The ligand transfer F* + BBr3 → Br* + BFBr2, which hands Br to a top Al atom (originally bonded to 2 O and 2 F) on F-terminated α-Al2O3(0001) (10.2 F/nm²) (1.37 nm² slab cell) was studied in HSE06-D3(BJ)//r²SCAN+rVV10 (remark: r2SCAN+rVV10 missed its lab check on barriers; no saddle was found; the starting site has a lower form), where its overall barrier (largest rise from any state to a later one, desorption included) equals 0.44 eV. Within BEEF-vdW on rescaled rev-vdW-DF2 geometries, H out-diffusion at the stepped Rh(211) surface (H coverage 15.5 nm⁻² (11 per cell), least strongly bound atom, lowest-energy site at depth 2.15–4.3 Å → lowest-energy subsurface site at depth ≤ 2.15 Å, others stay on the surface) (remark: not checked against measurements) is found to have an overall barrier (without zero-point energy) of 0.34 eV.